Simulation summary

With LDA on r2SCAN+rVV10 geometries, we obtain for a vacuum-separated HfO2 (110) slab containing 8 cation planes and constructed from the non-centrosymmetric orthorhombic structure (space group Pca2_1) (c-axis polarization, 4 H2O added to each side of the slab, in-plane cell area 36 Å²) (remark: not checked against measurements; some molecules are loosely bound and turn easily; sensitive to the arrangement of H) an absolute electrostatic potential energy difference between the vacuum regions on either side of the slab of 0.00 eV.
With r2SCAN+rVV10//rev-vdW-DF2, we obtain for an adlayer of CO on Si-terminated C49-TiSi2(021) (axes a < c < b) (1.36 nm² cell) (remark: not checked against measurements) a ΔE_ads per adsorbate (mean, 11.1 nm^-2, negative = exothermic) of -0.90 eV and a ΔE_ads per adsorbate (mean, 11.8 nm^-2, negative = exothermic) of -0.84 eV.
With PBE0-D3(BJ)//ωB97X-D3(BJ), we obtain for the gas-phase ion-pair formation e⁻ + Ru(dmbd)(CO) → Ru(dmbd)⁻ + CO⁺ + e⁻ (dmbd: 2,3-dimethylbutadiene) (remark: not checked against measurements) an Eth (thermochemical, 0 K) of 16.04 eV.
With RPBE//rev-vdW-DF2, we obtain for Ti(N(CH3)2)2(HCl)NCl adsorbed on N/Ti-terminated TiN(100) (remark: the same calculation in rev-vdW-DF2 missed its lab check) a formation energy relative to Ti(s), CH4(g), NH3(g), HCl(g) and H2(g) of 1.89 eV.
With r²SCAN, we obtain for the substitutional-interstitial F-N pair (F on the Cu site) in Cu (space group Fm-3m) (108-site cell, d_pair = 3.46 Å, 1 host neighbor in common, CN(N–Cu) = 6) a minimum N-Cu distance of 1.89 angstrom.
With r2SCAN+rVV10 on rescaled rev-vdW-DF2 geometries, we obtain for Cl_Si in NbSi2(10-12) (Si-terminated, top-plane site) (off-site relaxation of Cl) (remark: the same calculation in rev-vdW-DF2 missed its lab check on pure metals) an E_sub (Cl from HCl(g) − ½H2(g), Si to Si(s)) of -1.07 eV and an impurity segregation energy, E(this site) − E(same site type 4.1 Å deep) of -3.96 eV.
With PBE0-D3(BJ), we obtain for gaseous Ni(CH2CHCH2)Cp a shortest bond length from the central Ni to a ligand C atom of 1.918 angstrom, a longest Ni–C coordination bond length at the Ni centre of 2.162 angstrom, a Knizia IAO charge on the central Ni atom of 0.88 e and a Bader atomic charge at the Ni centre of 0.58 e.
Calculations on C_i in Al5Mo (space group R-3c) with RPBE + defect scattering theory (remark: not checked against measurements) yield an average residual resistivity per at.% over crystal directions, dilute limit of 24.0 μΩ cm per at.%.
Calculations on P_i in monoclinic Ga2O3 (at the chemical-potential limit giving the lowest formation energy, Δμ(P) = -0.64 eV (elemental reference)) with r2SCAN with HSE06 band edges (remark: a lower state may be missing; an unsure finite-size correction; not checked against measurements) yield a ΔEf(q = +5) with the Fermi energy at the VBM of -9.71 eV, a ΔEf(q = +4) with the Fermi energy at the VBM of -6.09 eV, a ΔEf(q = +3) with the Fermi energy at the VBM of -4.42 eV and a formation energy ΔEf with the Fermi level at the center of the bandgap of 0.77 eV.
With RPBE//rev-vdW-DF2, we obtain for the reaction Ru(cymene)(chd)* → Ru(cyclo[CH2CHCHCHCHCH])(cymene)* + H* on Ru(0001) precovered with 0.6 cymene per nm² (1.59 nm² cell, chd: 1,3-cyclohexadiene, cymene: p-cymene) (remark: the reactant is unbound in this method, so this means little; the top lies below the separated reactants or products) a forward barrier Ea,fwd, referenced to the adsorbed reactant of -0.04 eV.
With HSE06 on r2SCAN+rVV10 geometries, we obtain for Sc-substituted polar orthorhombic HfO2 with Sc on 6.25% of cation sites, having compensating vacancies on 1.56% and uncompensated vacancies on 1.56% of its O sites (stress-free boundary conditions, one quasirandom Hf30Sc2O62 simulation cell, whole-cell polarization switching that swaps polar and spacer layers) (remark: not checked against measurements; may be too low, as this method's own top may lie elsewhere; another path to the same state is lower) a transition-state energy for polarization switching, relative to the initial polar state of 66.5 meV per formula unit.
With HISS, we obtain for Ta_i in 4H-SiC (space group P63mc) (total magnetic moment 0 μB for q = +3 and 1 μB for q = +2) (remark: this method missed its lab check) an ε(3+/2+) − Ev of 1.39 eV and an Ec − ε(3+/2+) of 2.29 eV.
With scalar-relativistic r2SCAN, we obtain for the P–Sc pair (neutral atoms, isolated) (different orbitals for different spins, lowest state found) a Nα − Nβ at R = 1.8 Å of 0.00 and a Nα − Nβ at R = 2 Å of 0.00.
With PBEsol on rescaled r2SCAN geometries, we obtain for a freestanding 1.65-nm-diameter nanowire oriented along the [10-10] direction of Os (space group P63/mmc) (72 atoms per unit cell) an electronic density of states at the Fermi energy, N(EF) of 0.904 states/(eV atom).
Calculations on the gas-phase reaction CH2F2 → CHF2 + H with r2SCAN-D4//PBE0-D3(BJ) (remark: not checked against measurements) yield a reaction enthalpy at 298 K of 399.9 kJ/mol.
Calculations on the elementary step Ta(NH2)Br2* → Ta(NH2)Br* + Br* on the N-terminated (10-11) surface of ε-phase TaN with harmonic transition-state theory on rev-vdW-DF2 (remark: this method missed its lab check on barriers) yield a log10 of the forward rate constant in s⁻¹ at 200 °C of 11.5, a log10 of the forward rate constant in s⁻¹ at 300 °C of 11.6, a log10 of the forward rate constant in s⁻¹ at 400 °C of 11.7 and a log10 of the reverse reaction rate per site in s⁻¹ at unit coverages and 300 °C of 6.2.
With HSE06 on r2SCAN geometries, we obtain for an O atom (bonded to 1 In and 2 Ga; to 1 In, 2 Ga and 1 Zn without the defect; 1.71 Å from the defect) at interstitial H (charge -1; as a hydroxyl; nearest metals Zn at 2.1 Å, Ga at 2.3 Å, Ga at 2.5 Å, In at 2.9 Å and In at 3.2 Å) in a-InGaZnO4 obtained at a quenching rate of 270 K ps⁻¹ (remark: such values missed their lab check; a learned potential made the glass; metals trap two of the electrons, and in HSE06 such forms are almost never as stable as charge +1; includes a lasting rearrangement of the glass; the sign means little, as η is near 1) a ¹⁷O quadrupole coupling constant (C_Q) of -3.95 MHz.
With RPBE//rev-vdW-DF2, we obtain for CHCHCHCH* dissociation to CHCHCHC* + H* at the (110) surface of molybdenum (remark: not checked against measurements) a reaction energy at infinite separation of the adsorbed species of -0.35 eV.
With transition-state theory on RPBE//r2SCAN+rVV10, we obtain for the etch step (*N)3SiF + HF(g) → (*N)2SiF2 + *NH (HF breaking the Si-N back bond) on amorphous Si3N4 with 4.3 NH2 and 4.3 NH per nm² (at the Si that starts bonded to F at 1.61, N at 1.74, N at 1.74 and N at 1.75 Å, whose 1.75 Å bond breaks, 1.16 nm² cell) (remark: r2SCAN+rVV10 missed its lab check on barriers; its edge-sharing tetrahedra may be unusually reactive; one patch of a glass that a learned potential made; one site of one small amorphous model; the surface is metastable, as it has a lower form) a log10 reaction rate (s⁻¹ per free site, from gas, 1 Torr, 250 °C) of -13.1, a log10 reaction rate (s⁻¹ per free site, from gas, 1 Torr, 600 °C) of -6.9, a log10 of the forward rate constant (s⁻¹) at 25 °C, starting from the adsorbed reactant of -18.9 and a log10 of the forward rate constant (s⁻¹) at 250 °C, starting from the adsorbed reactant of -5.6.
With r²SCAN, we obtain for interstitial S diffusion in Si (path: the lowest for long-range travel, charge 0) (remark: this method missed its lab check) an Em(ΔV/V0 = -1.5%, hydrostatic strain) of 1.423 eV, an Em(ΔV/V0 = +1.5%, hydrostatic strain) of 1.435 eV, an Em at -2% biaxial (001) in-plane strain, most favourable orientation of 0.989 eV, an Em at +2% biaxial (001) in-plane strain, most favourable orientation of 1.220 eV, an activation energy for migration in the most favorable orientation, uniaxially stressed along [110] to -1% strain of 1.372 eV and an activation energy for migration in the most favorable orientation, uniaxially stressed along [110] to +1% strain of 1.447 eV.
Calculations on the reaction H2 → H* + H* (dissociative adsorption) on bare Co(0001) facet (lateral cell area of 0.84 nm²) with RPBE//r2SCAN+rVV10 (remark: not checked against measurements) yield an E_ads before reaction (negative = bound) of -0.02 eV and an energy of reaction, from isolated reactants to product of -0.71 eV.
Calculations on Vac_O in zircon-type HfSiO4 (in the q = 0 charge state) with r²SCAN (remark: such values missed their lab check; the frozen core may make Si's shifts 10 to 20% too large) yield an initial-state Si 2p core-level binding energy shift relative to the pristine crystal for an atom 1.4 Å from the defect center of -0.54 eV, an initial-state Si 2p core-level binding energy shift relative to the pristine crystal for an atom 3.3 Å from the defect center of 0.04 eV and an initial-state Si 2p core-level binding energy shift relative to the pristine crystal for an atom 3.9 Å from the defect center of 0.17 eV.
Calculations on gaseous IrOCl3⁺ (doublet, cation of: trichlorooxoiridium) with ωB97X-D3(BJ) yield a lowest Hirshfeld spin population on a single Cl atom of 0.04 and a most positive spin population of an individual chlorine atom from Hirshfeld analysis of 0.09.
With harmonic transition-state theory on rev-vdW-DF2, we obtain for the SiClI* → SiCl* + I* step on the Ni-terminated δ-Ni2Si(100) slab (axes b < a < c) (remark: this method missed its lab check on barriers; the saddle has no imaginary mode on a rigid slab) a log10 of the reverse reaction rate per site in s⁻¹ at unit coverages and 300 °C of 6.7.
Calculations on the reaction C2H3O2* + H2O → AcOH + OH* at a full inhibitor layer of acetic acid (bound by AcOH + OH* → C2H3O2* + H2O; 3.4 per nm²) on OH-terminated amorphous SiO2 (4.1 OH nm⁻²) (at a gas pressure of 10 Pa, in a 1.45 nm² simulation cell) with transition-state theory on HSE06-D3(BJ)//r2SCAN+rVV10 (remark: r2SCAN+rVV10 missed its lab check on layers' densities and losses; one patch of a glass that a learned potential made; the saddle covers only part of the step; the slab has a lower form) yield a kB T² d ln k/dT for the reaction from the adsorbed state at 250 °C of 0.48 eV, a log10(k/s⁻¹) from the adsorbed state at 250 °C of 7.0, a log10 of the backward rate constant (s⁻¹) at 250 °C of 6.6 and a log10 of the reactive sticking coefficient at 250 °C of -5.0.
Calculations on SrPdCd2 (space group Cmcm) (structure optimized with r2SCAN, axes chosen so that b > c > a) with PBEsol + Boltzmann transport with a constant mean free path (remark: not checked against measurements) yield a transverse ordinary magnetoresistance Δρ/ρ0 (three-axis mean, B × mean free path = 100 T·nm) of 2.8 %, a transverse ordinary magnetoresistance Δρ/ρ0 (three-axis mean, B × mean free path = 1000 T·nm) of 63 %, a relative resistivity change from orbital motion in a longitudinal magnetic field, averaged over three axes at Bℓ = 100 T nm of 1.2 % and a relative resistivity change from orbital motion in a longitudinal magnetic field, averaged over three axes at Bℓ = 1000 T nm of 20 %.
Calculations on Y4PdGa12 (space group Im-3m) (r2SCAN structure) with LAK yield a ballistic conductance per unit area across the (001) plane of 0.284 ×10¹⁵ S/m², a ballistic conductance per unit area across the (110) plane of 0.284 ×10¹⁵ S/m² and a ballistic conductance per unit area across the (111) plane of 0.289 ×10¹⁵ S/m².
With r2SCAN+rVV10//rev-vdW-DF2, we obtain for Al(CH3CH(CH2)CH3)(Me-amd) adsorbed on Al/Ir-terminated IrAl(110) (Me-amd: N,N'-dimethylacetamidinate) (remark: the same calculation in rev-vdW-DF2 missed its lab check) a formation energy ΔEf with respect to solid aluminum and gaseous CH4, NH3 and H2 of 4.08 eV.
With harmonic transition-state theory on rev-vdW-DF2, we obtain for the reaction SiI* → I* + Si* on Si-terminated ZrSi2(021) (axes c < a < b) (remark: this method missed its lab check on barriers) a log10 of the forward rate constant in s⁻¹ at 200 °C of 8.6, a log10 of the forward rate constant in s⁻¹ at 300 °C of 9.3, a log10 of the forward rate constant in s⁻¹ at 400 °C of 9.7 and a log10 of the reverse reaction rate per site in s⁻¹ at unit coverages and 300 °C of 4.4.
Calculations on the reaction PhCOOH → C7H5O2* + H* (by O-H scission; PhCOOH = benzoic acid) on OH-terminated amorphous Al2O3 (7.2 OH nm⁻²) (at a gas pressure of 10 Pa, in a 1.11 nm² simulation cell) with transition-state theory on optB88-vdW//r2SCAN+rVV10 (remark: r2SCAN+rVV10 missed its lab check on sticking probabilities; includes a surface proton's move; one patch of a glass that a learned potential made; other bonds change too; the product can fall back, so it assumes a further step that takes 1 s; the slab has a lower form) yield a log10 of the net rate per site in s⁻¹ at 150 °C, ignoring competing reactions of 1.3, a log10 of the net rate per site in s⁻¹ at 250 °C, ignoring competing reactions of 1.0, a log10 of the net rate per site in s⁻¹ at 350 °C, ignoring competing reactions of -0.9 and a log10 of the net rate per site in s⁻¹ at 450 °C, ignoring competing reactions of -2.8.
With r2SCAN ΔSCF, we obtain for an O atom (neighbours Ga at 1.88 Å (which has 4 O), Ga at 2.02 Å (5 O), In at 2.15 Å (6 O), In at 2.40 Å (6 O); 2.6 Å from the defect) at an O vacancy (charge +2; the missing O was bonded to 2 Ga and 1 Zn; nearest metals Zn at 2.0 Å, Ga at 2.2 Å, Ga at 2.3 Å, Ga at 2.5 Å and Ga at 3.3 Å) in amorphous 2:1:1 indium-gallium-zinc oxide (remark: not checked against measurements; a learned potential made the glass; without the cell's charged background, about 0.2 eV higher per unit of positive charge) an O 1s BE shift vs. mean O BE of the defect-free film of 0.64 eV.
With ωB97M-V//ωB97X-D3(BJ), we obtain for gaseous ZnMe(NMe2) (name: (dimethylamido)(methyl)zinc) (remark: not checked against measurements; a structure keeps a stray imaginary mode) an AIE of 7.33 eV.